DFT results

- PbGeAs$_2$ in I$\bar{4}$2d: PET-OMAD-S (machine-learned potential) average volume per atom 26.3 A^3/atom
- Co$_2$Fe$_5$ in C2/m, [010] axis strained uniaxially by -1.5%: PBEsol average volume per atom 10.9 A^3/atom
- Re2SiGe in P21: HSE06 average volume per atom 14.0 A^3/atom
- HgPbCdMgSe$_4$ in I$\bar{4}$, pressure: 3 GPa: r2SCAN average volume per atom 29.1 A^3/atom